compound & space group & theory & result \\
\hline
BiIrTi$_6$ & Pm$\bar{3}$, No. 200 & PET-OMat-S (machine-learned potential) & shear modulus (Hill average) 46.74 GPa; Young's modulus (Hill average) 125.6 GPa; elastic constant C11 216.8 GPa; elastic constant C12 92.00 GPa; elastic constant C44 38.47 GPa; Poisson's ratio (Hill average) 0.343 \\
CaHfF6 & Fm-3m & PBEsol & shear modulus (Hill average) 24.40 GPa; Young's modulus (Hill average) 64.70 GPa; elastic constant C11 162.5 GPa; elastic constant C12 11.69 GPa; elastic constant C44 8.67 GPa \\
K$_{3}$RbBeP$_{2}$ & R3m & PBEsol & shear modulus (Hill average) 8.89 GPa; Young's modulus (Hill average) 22.95 GPa; highest zone-centre vibration of the computed cell 853.8 cm⁻¹; energy of mixing from Rb4BeP2 and K4BeP2 in the R-3m structure 5.205 meV/atom; Poisson's ratio (Hill average) 0.290; longitudinal speed of sound in a polycrystal 3.862 km/s \\
In3AlAs3Sb & Pmm2 & PBEsol & shear modulus (Hill average) 26.36 GPa; Young's modulus (Hill average) 68.08 GPa; Poisson's ratio (Hill average) 0.291; Vickers hardness (empirical estimate) 3.980 GPa; longitudinal speed of sound in a polycrystal 4.126 km/s; transverse speed of sound in a polycrystal 2.238 km/s \\
ordered Ge$_{0.75}$Si$_{0.25}$O$_{2}$ & Pmmm & PET-OMAD-S (machine-learned potential) & shear modulus (Hill average) 136.7 GPa; Young's modulus (Hill average) 344.3 GPa; Poisson's ratio (Hill average) 0.259; longitudinal speed of sound in a polycrystal 8.564 km/s; transverse speed of sound in a polycrystal 4.882 km/s; elastic Debye temperature 776.0 K \\
ordered InP$_{0.25}$Sb$_{0.75}$ & P3m1 & SevenNet-0 (machine-learned potential) & shear modulus (Hill average) 11.77 GPa; Young's modulus (Hill average) 31.97 GPa; elastic constant C11 51.86 GPa; elastic constant C12 30.09 GPa; elastic constant C13 28.38 GPa; elastic constant C33 59.99 GPa \\
ordered Na$_{2}$Se$_{0.75}$S$_{0.25}$ & Pm-3m & PET-MAD-S 1.6+D3(BJ) (machine-learned potential) & shear modulus (Hill average) 17.06 GPa; Young's modulus (Hill average) 42.21 GPa; highest zone-centre vibration of the computed cell 246.5 cm⁻¹; energy of mixing from Na2S and Na2Se in the Fm-3m structure 2.597 meV/atom; Poisson's ratio (Hill average) 0.237; longitudinal speed of sound in a polycrystal 4.390 km/s \\
MgAgZn2 & I4/mmm & PET-MAD-S 1.6 (machine-learned potential) & shear modulus (Hill average) 19.50 GPa; Young's modulus (Hill average) 53.79 GPa; elastic constant C11 91.00 GPa; elastic constant C12 71.85 GPa; elastic constant C13 64.79 GPa; elastic constant C33 84.91 GPa \\